amorphous Si$_{5}$As$_{17}$Se$_{78}$ (at.%) was studied in HSE06 (remark: a learned potential made the glass), where its theoretical band gap E$_{g}$ excluding band-tail states equals 2.319 eV.
amorphous Ge32Sb13Ga6Se49 was studied in HSE06 (remark: a learned potential made the glass), where its theoretical band gap E$_{g}$ excluding band-tail states equals 1.775 eV.
Within HSE06, amorphous Ge23Sb15Se43.4S18.6 (remark: a learned potential made the glass) is found to have a theoretical band gap E$_{g}$ excluding band-tail states of 2.325 eV.
Within HSE06, amorphous Si$_{10}$As$_{46}$Se$_{22.4}$S$_{21.6}$ (at.%) (remark: a learned potential made the glass) is found to have a theoretical band gap E$_{g}$ excluding band-tail states of 2.291 eV.
Within HSE06, amorphous Ge$_{10}$As$_{29}$Se$_{61}$ (at.%) (remark: a learned potential made the glass) is found to have a theoretical band gap E$_{g}$ excluding band-tail states of 2.286 eV.
Within HSE06, amorphous Ge$_{6}$As$_{19}$Se$_{75}$ (at.%) (remark: a learned potential made the glass) is found to have a theoretical band gap E$_{g}$ excluding band-tail states of 2.198 eV.
amorphous Ge13Si5Te72.2Se9.8 was studied in HSE06 (remark: a learned potential made the glass), where its theoretical band gap E$_{g}$ excluding band-tail states equals 1.394 eV.
amorphous As$_{38}$S$_{62}$ (at.%) was studied in HSE06 (remark: a learned potential made the glass), where its theoretical band gap E$_{g}$ excluding band-tail states equals 2.750 eV.
amorphous Ge$_{5}$As$_{49}$Se$_{36.8}$S$_{9.2}$ (at.%) was studied in HSE06 (remark: a learned potential made the glass), where its theoretical band gap E$_{g}$ excluding band-tail states equals 2.123 eV.
Within HSE06, amorphous Ge$_{16}$Te$_{84}$ (at.%) (remark: a learned potential made the glass) is found to have a theoretical band gap E$_{g}$ excluding band-tail states of 1.182 eV.
Within r²SCAN+D3, amorphous Ge$_{17}$Te$_{83}$ (at.%) (remark: a learned potential made the glass) is found to have a theoretical band gap E$_{g}$ excluding band-tail states of 0.940 eV.
amorphous Ge$_{30}$As$_{10}$Se$_{60}$ (at.%) was studied in r²SCAN+D3 (remark: a learned potential made the glass), where its theoretical band gap E$_{g}$ excluding band-tail states equals 1.743 eV.